| compound | space group | theory | total energy with respect to the P6422 structure [meV per atom] |
|---|---|---|---|
| VSi2 (vanadium disilicide) | Fddd, No. 70 | SevenNet-l3i5 (machine-learned potential) | -3.35 |